Computed values

- TaHfB2 (Amm2): r²SCAN calculated band gap 0.0 eV
- Cd3K2F8 (R-3m): HSE calculated band gap 5.8 eV